Relaxed structures from a DFT study of interstitial Ar at the perfect 60° dislocation in Si (Fd-3m)

They can include metastable forms and reference structures, such as a clean host or a free molecule. Learned potentials proposed many of the starting structures, and made any amorphous part.

The defect in the dipole's cell (ArSi576), relaxed in r2SCAN:
577
Lattice="18.2425 -18.9558 -1.0481 21.6862 18.9558 0.6063 0 0 15.3992" pbc="T T T"
Si 23.784 -0.41 -0.158
Si 17.625 -2.764 -0.06
Si 25.901 0.462 -0.108
Si 19.827 -16.203 0.006
Si 22.111 -15.404 0.02
Si 15.476 -3.6 0.007
Si 22.098 -3.564 -0.029
Si 24.304 -2.743 -0.008
Si 15.485 -15.434 0.061
Si 15.637 -13.083 0.131
Si 22.275 -13.036 0.07
Si 17.843 -12.252 0.085
Si 24.548 -12.273 0.111
Si 17.889 -9.893 0.105
Si 24.594 -9.879 0.109
Si 20.099 -9.089 0.081
Si 13.499 -6.835 0.143
Si 20.046 -6.726 0.051
Si 26.841 -6.652 0.124
Si 15.64 -5.952 0.086
Si 22.256 -5.93 0.051
Si 29.09 -3.309 0.144
Si 11.299 -3.182 0.141
Si 13.54 -9.152 0.172
Si 26.849 -9.078 0.169
Si 29.095 -5.763 0.19
Si 11.34 -9.882 0.339
Si 31.54 -2.634 0.342
Si 10.893 -0.934 0.329
Si 32.235 -0.323 0.426
Si 9.127 -6.144 0.478
Si 38.81 -0.429 0.509
Si 34.511 0.397 0.509
Si 6.913 -6.786 0.6
Si 9.144 -3.859 0.584
Si 34.953 2.732 0.722
Si 4.992 -2.749 0.751
Si 30.795 3.844 0.894
Si 33.025 6.769 0.876
Si 5.439 -0.414 0.964
Si 7.713 0.307 1.034
Si 1.157 0.409 0.97
Si 30.809 6.129 0.998
Si 8.402 2.616 1.131
Si 28.596 9.865 1.136
Si 29.044 0.93 1.224
Si 10.842 3.286 1.342
Si 10.842 5.74 1.297
Si 26.432 6.822 1.336
Si 13.089 9.053 1.318
Si 26.395 9.138 1.306
Si 24.303 13.065 1.345
Si 28.638 3.181 1.359
Si 17.675 5.909 1.433
Si 24.289 5.944 1.402
Si 13.095 6.629 1.362
Si 19.886 6.706 1.432
Si 19.836 9.069 1.4
Si 15.344 9.857 1.373
Si 22.047 9.876 1.375
Si 22.097 12.235 1.392
Si 15.392 12.252 1.369
Si 17.667 13.016 1.41
Si 24.46 15.416 1.413
Si 15.62 2.722 1.497
Si 22.301 2.747 1.549
Si 17.827 3.544 1.517
Si 24.447 3.594 1.489
Si 17.839 15.385 1.46
Si 20.124 16.185 1.472
Si 13.973 -0.46 1.675
Si 20.517 -0.417 1.738
Si 16.111 0.385 1.665
Si 27.176 -0.29 1.794
Si 22.687 0.403 1.752
Si 18.761 -15.401 1.941
Si 18.751 -3.572 1.882
Si 25.54 -3.499 1.947
Si 14.375 -2.81 1.926
Si 20.933 -2.763 1.873
Si 16.525 -16.239 1.964
Si 18.93 -13.04 1.999
Si 21.169 -12.24 1.995
Si 21.219 -9.872 2.005
Si 16.795 -9.1 2.035
Si 23.457 -9.083 2.023
Si 16.736 -6.747 2.012
Si 23.419 -6.703 1.987
Si 18.92 -5.932 1.968
Si 25.653 -5.884 2.025
Si 12.363 -3.91 2.045
Si 27.783 -2.608 2.007
Si 14.577 -12.263 2.064
Si 14.611 -9.926 2.093
Si 27.975 -9.924 2.112
Si 30.23 -6.623 2.138
Si 12.435 -6.191 2.121
Si 32.521 -5.884 2.24
Si 10.236 -9.163 2.302
Si 32.642 -3.497 2.274
Si 34.992 -2.764 2.342
Si 31.194 0.712 2.259
Si 10.229 -6.863 2.364
Si 35.512 -0.433 2.427
Si 37.781 0.379 2.447
Si 5.864 -5.965 2.548
Si 8.126 -2.953 2.544
Si 5.939 -3.639 2.644
Si 33.962 3.615 2.665
Si 10.846 -0.901 2.774
Si 31.759 2.94 2.757
Si 34.058 5.945 2.771
Si 2.202 -0.402 2.893
Si 4.487 0.402 2.933
Si 8.569 -0.672 2.956
Si 4.957 2.74 2.992
Si 29.713 6.832 2.972
Si 29.697 9.133 3.033
Si 7.302 3.462 3.058
Si 7.421 5.854 3.093
Si 27.543 6.065 3.246
Si 9.709 6.596 3.198
Si 11.963 9.898 3.222
Si 25.307 9.937 3.225
Si 12.149 2.621 3.323
Si 14.286 5.872 3.307
Si 16.52 6.688 3.346
Si 23.184 6.733 3.323
Si 16.483 9.067 3.308
Si 23.134 9.086 3.295
Si 18.722 9.855 3.325
Si 18.775 12.223 3.332
Si 25.344 12.261 3.257
Si 21.016 13.025 3.328
Si 25.553 2.801 3.425
Si 14.395 3.49 3.386
Si 27.634 3.745 3.378
Si 21.003 5.916 3.365
Si 21.196 15.385 3.385
Si 23.439 16.216 3.368
Si 12.688 0.302 3.503
Si 18.987 2.746 3.466
Si 21.169 3.557 3.453
Si 17.212 -0.427 3.635
Si 19.371 0.398 3.631
Si 23.912 -0.392 3.69
Si 26.075 0.489 3.703
Si 22.105 -3.556 3.817
Si 17.63 -2.769 3.797
Si 24.32 -2.74 3.841
Si 19.828 -16.199 3.854
Si 15.471 -15.433 3.896
Si 22.108 -15.396 3.868
Si 22.274 -13.03 3.918
Si 17.842 -12.253 3.932
Si 20.101 -9.087 3.929
Si 20.049 -6.722 3.897
Si 15.639 -5.958 3.941
Si 22.262 -5.924 3.898
Si 15.485 -3.604 3.852
Si 11.221 -3.001 3.855
Si 15.632 -13.078 3.968
Si 24.547 -12.268 3.958
Si 17.889 -9.892 3.953
Si 24.593 -9.876 3.956
Si 26.849 -9.077 4.016
Si 13.512 -6.874 4.048
Si 26.839 -6.652 3.972
Si 29.091 -5.764 4.033
Si 29.081 -3.312 3.983
Si 13.544 -9.183 4.051
Si 11.338 -9.904 4.194
Si 31.511 -2.642 4.182
Si 32.082 -0.308 4.186
Si 9.136 -6.098 4.316
Si 34.423 0.406 4.316
Si 6.922 -6.755 4.442
Si 9.136 -3.799 4.409
Si 38.823 -0.435 4.354
Si 5.018 -2.751 4.619
Si 34.93 2.733 4.555
Si 33.017 6.745 4.732
Si 1.146 0.415 4.809
Si 30.806 3.793 4.763
Si 5.541 -0.426 4.856
Si 30.802 6.089 4.857
Si 7.883 0.286 4.974
Si 8.435 2.623 4.992
Si 28.598 9.893 4.981
Si 26.419 6.866 5.136
Si 26.391 9.174 5.129
Si 10.857 3.295 5.201
Si 10.848 5.745 5.151
Si 24.291 5.949 5.241
Si 13.098 6.632 5.212
Si 13.09 9.057 5.166
Si 15.346 9.856 5.224
Si 22.047 9.877 5.229
Si 15.395 12.248 5.219
Si 22.098 12.237 5.246
Si 24.309 13.061 5.209
Si 15.609 2.721 5.345
Si 28.716 3.004 5.316
Si 24.441 3.596 5.332
Si 17.672 5.905 5.286
Si 19.884 6.704 5.287
Si 19.836 9.069 5.253
Si 17.669 13.011 5.259
Si 17.84 15.377 5.306
Si 24.477 15.415 5.279
Si 20.123 16.181 5.318
Si 22.297 2.753 5.39
Si 17.823 3.538 5.369
Si 13.839 -0.506 5.499
Si 16.003 0.373 5.502
Si 20.541 -0.416 5.562
Si 22.702 0.408 5.557
Si 18.757 -3.574 5.734
Si 20.937 -2.763 5.72
Si 27.235 -0.32 5.677
Si 16.515 -16.234 5.804
Si 18.756 -15.403 5.789
Si 18.927 -13.043 5.848
Si 21.167 -12.242 5.846
Si 23.415 -6.707 5.837
Si 18.928 -5.932 5.818
Si 12.291 -3.741 5.809
Si 25.537 -3.51 5.798
Si 14.377 -2.813 5.764
Si 14.595 -12.277 5.919
Si 21.217 -9.874 5.856
Si 16.8 -9.098 5.885
Si 23.455 -9.087 5.873
Si 16.745 -6.743 5.862
Si 12.387 -6.065 5.937
Si 25.65 -5.893 5.876
Si 27.785 -2.638 5.859
Si 14.629 -9.951 5.952
Si 27.975 -9.919 5.961
Si 30.231 -6.618 5.984
Si 10.24 -9.145 6.142
Si 32.521 -5.876 6.084
Si 32.645 -3.485 6.114
Si 10.221 -6.843 6.203
Si 34.995 -2.759 6.182
Si 35.497 -0.425 6.227
Si 31.376 0.659 6.182
Si 37.776 0.383 6.272
Si 5.882 -5.96 6.406
Si 8.187 -2.953 6.418
Si 29.092 0.893 6.351
Si 5.984 -3.631 6.51
Si 34.002 3.622 6.526
Si 31.814 2.939 6.625
Si 34.074 5.948 6.625
Si 2.176 -0.397 6.723
Si 4.444 0.415 6.743
Si 4.955 2.746 6.833
Si 29.705 6.853 6.809
Si 8.772 -0.729 6.914
Si 7.301 3.477 6.899
Si 7.42 5.864 6.937
Si 29.7 9.152 6.873
Si 9.709 6.603 7.046
Si 27.574 3.896 7.137
Si 27.5 6.178 7.058
Si 23.141 9.084 7.146
Si 11.964 9.903 7.07
Si 25.325 9.91 7.089
Si 25.362 12.246 7.115
Si 12.151 2.59 7.182
Si 14.391 3.48 7.24
Si 14.282 5.865 7.159
Si 21.013 5.913 7.216
Si 16.516 6.683 7.197
Si 23.196 6.731 7.173
Si 16.48 9.062 7.158
Si 18.718 9.854 7.176
Si 18.771 12.221 7.184
Si 21.01 13.023 7.179
Si 21.186 15.383 7.233
Si 23.422 16.222 7.21
Si 18.993 2.745 7.315
Si 25.556 2.806 7.253
Si 21.176 3.553 7.305
Si 17.215 -0.422 7.448
Si 12.751 0.276 7.428
Si 23.813 -0.404 7.52
Si 19.39 0.397 7.457
Si 25.945 0.457 7.492
Si 17.625 -2.764 7.64
Si 19.826 -16.202 7.704
Si 22.111 -15.404 7.719
Si 20.047 -6.725 7.75
Si 22.258 -5.928 7.749
Si 15.476 -3.6 7.707
Si 22.099 -3.563 7.665
Si 24.304 -2.742 7.683
Si 15.49 -15.432 7.757
Si 15.64 -13.081 7.829
Si 22.275 -13.036 7.768
Si 17.845 -12.251 7.784
Si 24.548 -12.273 7.81
Si 17.89 -9.892 7.804
Si 24.594 -9.878 7.808
Si 20.101 -9.088 7.78
Si 13.499 -6.834 7.842
Si 26.842 -6.652 7.822
Si 15.64 -5.952 7.786
Si 29.092 -3.31 7.836
Si 11.299 -3.182 7.841
Si 13.54 -9.152 7.871
Si 26.85 -9.078 7.867
Si 29.097 -5.763 7.885
Si 11.341 -9.882 8.038
Si 31.547 -2.638 8.041
Si 10.893 -0.935 8.031
Si 32.288 -0.339 8.065
Si 9.127 -6.145 8.179
Si 38.808 -0.428 8.202
Si 34.547 0.394 8.189
Si 6.912 -6.786 8.301
Si 9.144 -3.859 8.285
Si 34.959 2.734 8.416
Si 4.992 -2.749 8.452
Si 30.79 3.851 8.582
Si 33.026 6.769 8.574
Si 5.438 -0.414 8.665
Si 7.712 0.307 8.735
Si 1.155 0.41 8.667
Si 30.808 6.134 8.692
Si 29.082 0.915 8.76
Si 8.401 2.616 8.831
Si 28.596 9.864 8.839
Si 28.642 3.15 9.033
Si 10.842 3.286 9.042
Si 10.841 5.74 8.996
Si 26.439 6.811 9.04
Si 13.088 9.055 9.013
Si 26.398 9.131 9.009
Si 24.302 13.066 9.047
Si 17.676 5.908 9.134
Si 24.294 5.935 9.097
Si 13.094 6.63 9.06
Si 19.887 6.706 9.133
Si 19.836 9.069 9.1
Si 15.344 9.856 9.072
Si 22.047 9.875 9.076
Si 15.392 12.25 9.066
Si 22.096 12.235 9.093
Si 17.666 13.017 9.109
Si 24.459 15.417 9.114
Si 15.621 2.721 9.197
Si 22.307 2.746 9.244
Si 17.828 3.543 9.218
Si 24.456 3.584 9.179
Si 17.839 15.385 9.155
Si 20.124 16.186 9.169
Si 13.973 -0.461 9.376
Si 20.532 -0.416 9.428
Si 27.173 -0.278 9.413
Si 16.112 0.384 9.365
Si 22.706 0.403 9.436
Si 18.761 -15.401 9.641
Si 18.754 -3.57 9.581
Si 25.526 -3.51 9.637
Si 14.375 -2.811 9.627
Si 20.937 -2.763 9.571
Si 16.525 -16.238 9.663
Si 18.93 -13.041 9.698
Si 21.168 -12.241 9.694
Si 21.218 -9.874 9.705
Si 16.797 -9.097 9.734
Si 23.455 -9.087 9.722
Si 16.738 -6.745 9.711
Si 23.415 -6.708 9.686
Si 18.922 -5.93 9.667
Si 25.649 -5.893 9.723
Si 12.363 -3.911 9.745
Si 27.76 -2.632 9.685
Si 14.583 -12.258 9.763
Si 14.614 -9.923 9.792
Si 27.974 -9.926 9.811
Si 30.23 -6.629 9.835
Si 12.434 -6.193 9.82
Si 32.521 -5.888 9.938
Si 31.299 0.75 9.857
Si 10.235 -9.168 10.002
Si 32.654 -3.502 9.971
Si 34.999 -2.764 10.04
Si 10.229 -6.867 10.064
Si 35.52 -0.433 10.125
Si 37.785 0.379 10.145
Si 5.864 -5.966 10.249
Si 8.125 -2.954 10.244
Si 5.939 -3.64 10.345
Si 31.773 2.966 10.443
Si 33.978 3.625 10.361
Si 10.846 -0.902 10.476
Si 34.065 5.952 10.469
Si 2.195 -0.4 10.594
Si 4.482 0.403 10.633
Si 8.569 -0.672 10.656
Si 4.955 2.74 10.691
Si 29.714 6.821 10.672
Si 29.696 9.125 10.734
Si 7.301 3.462 10.758
Si 7.42 5.853 10.792
Si 27.553 6.028 10.942
Si 9.709 6.595 10.897
Si 11.964 9.895 10.919
Si 25.308 9.932 10.926
Si 12.149 2.621 11.022
Si 14.286 5.873 11.006
Si 16.52 6.688 11.045
Si 23.189 6.725 11.021
Si 16.482 9.068 11.008
Si 23.136 9.08 10.994
Si 18.721 9.856 11.024
Si 18.774 12.224 11.032
Si 25.344 12.258 10.957
Si 21.014 13.026 11.028
Si 25.549 2.79 11.122
Si 14.395 3.49 11.085
Si 27.647 3.696 11.077
Si 21.006 5.913 11.065
Si 21.193 15.387 11.085
Si 23.436 16.218 11.068
Si 12.688 0.302 11.203
Si 18.991 2.744 11.164
Si 21.173 3.554 11.15
Si 17.219 -0.427 11.332
Si 19.382 0.397 11.326
Si 23.912 -0.394 11.383
Si 26.073 0.481 11.396
Si 22.106 -3.559 11.517
Si 17.633 -2.77 11.496
Si 24.319 -2.743 11.539
Ar 29.216 -0.381 11.544
Si 19.824 -16.199 11.555
Si 15.477 -15.427 11.598
Si 22.106 -15.398 11.568
Si 22.271 -13.033 11.618
Si 17.844 -12.251 11.633
Si 20.101 -9.087 11.629
Si 20.049 -6.723 11.597
Si 15.639 -5.96 11.641
Si 22.261 -5.926 11.598
Si 15.487 -3.605 11.552
Si 11.221 -3.002 11.555
Si 15.635 -13.074 11.669
Si 24.543 -12.273 11.658
Si 17.89 -9.892 11.653
Si 24.588 -9.882 11.656
Si 26.842 -9.088 11.716
Si 13.511 -6.876 11.747
Si 26.827 -6.667 11.673
Si 29.082 -5.805 11.74
Si 29.063 -3.38 11.689
Si 13.542 -9.187 11.751
Si 11.335 -9.911 11.894
Si 31.536 -2.653 11.879
Si 32.145 -0.279 11.868
Si 9.136 -6.1 12.016
Si 34.458 0.419 12.028
Si 6.922 -6.76 12.142
Si 9.136 -3.802 12.108
Si 38.814 -0.433 12.06
Si 5.017 -2.75 12.318
Si 34.937 2.745 12.258
Si 33.013 6.736 12.433
Si 1.14 0.416 12.512
Si 30.797 3.767 12.468
Si 5.539 -0.425 12.555
Si 30.799 6.069 12.557
Si 7.882 0.286 12.673
Si 8.434 2.623 12.692
Si 28.599 9.887 12.681
Si 26.427 6.848 12.829
Si 26.395 9.16 12.825
Si 10.857 3.295 12.9
Si 10.848 5.745 12.85
Si 24.295 5.94 12.942
Si 13.098 6.633 12.911
Si 13.089 9.057 12.866
Si 15.345 9.856 12.924
Si 22.048 9.875 12.926
Si 15.394 12.249 12.92
Si 22.098 12.236 12.944
Si 24.308 13.061 12.907
Si 15.61 2.721 13.044
Si 28.712 2.965 13.046
Si 24.444 3.586 13.035
Si 17.672 5.904 12.985
Si 19.885 6.703 12.985
Si 19.836 9.068 12.951
Si 17.667 13.012 12.96
Si 17.841 15.378 13.008
Si 24.475 15.416 12.977
Si 20.122 16.182 13.019
Si 22.298 2.751 13.09
Si 17.825 3.537 13.067
Si 13.842 -0.506 13.197
Si 16.007 0.373 13.199
Si 20.546 -0.417 13.262
Si 22.709 0.407 13.257
Si 18.758 -3.575 13.434
Si 20.94 -2.764 13.421
Si 16.513 -16.234 13.508
Si 18.755 -15.404 13.491
Si 18.926 -13.044 13.549
Si 21.166 -12.244 13.546
Si 23.411 -6.711 13.538
Si 18.928 -5.933 13.518
Si 12.291 -3.742 13.508
Si 25.529 -3.515 13.503
Si 14.377 -2.814 13.463
Si 27.163 -0.302 13.496
Si 14.594 -12.278 13.619
Si 21.215 -9.876 13.556
Si 16.8 -9.098 13.585
Si 23.453 -9.09 13.573
Si 16.745 -6.744 13.562
Si 12.386 -6.067 13.636
Si 25.645 -5.898 13.578
Si 27.768 -2.643 13.578
Si 14.628 -9.952 13.652
Si 27.974 -9.921 13.662
Si 30.232 -6.626 13.693
Si 10.239 -9.149 13.842
Si 32.52 -5.875 13.787
Si 32.652 -3.482 13.82
Si 10.22 -6.846 13.903
Si 34.998 -2.758 13.887
Si 31.359 0.65 13.908
Si 35.489 -0.423 13.951
Si 37.769 0.382 13.985
Si 5.882 -5.961 14.103
Si 8.187 -2.953 14.117
Si 5.984 -3.631 14.208
Si 29.066 0.886 14.219
Si 33.998 3.62 14.231
Si 31.811 2.928 14.335
Si 34.073 5.947 14.327
Si 2.175 -0.397 14.423
Si 4.443 0.415 14.443
Si 4.954 2.746 14.533
Si 29.707 6.842 14.51
Si 8.772 -0.729 14.612
Si 7.301 3.477 14.599
Si 7.419 5.863 14.637
Si 29.7 9.143 14.572
Si 9.708 6.601 14.746
Si 27.569 3.889 14.847
Si 27.5 6.171 14.761
Si 23.141 9.083 14.844
Si 11.965 9.898 14.774
Si 25.326 9.908 14.782
Si 25.362 12.245 14.811
Si 12.152 2.59 14.881
Si 14.392 3.48 14.938
Si 14.282 5.865 14.859
Si 21.013 5.913 14.915
Si 16.516 6.683 14.896
Si 23.196 6.73 14.87
Si 16.48 9.063 14.858
Si 18.718 9.854 14.874
Si 18.771 12.221 14.883
Si 21.01 13.023 14.877
Si 21.185 15.383 14.933
Si 23.421 16.222 14.91
Si 18.992 2.744 15.014
Si 25.546 2.807 14.974
Si 21.176 3.552 15.004
Si 17.216 -0.422 15.147
Si 12.752 0.276 15.126
Si 19.39 0.397 15.157
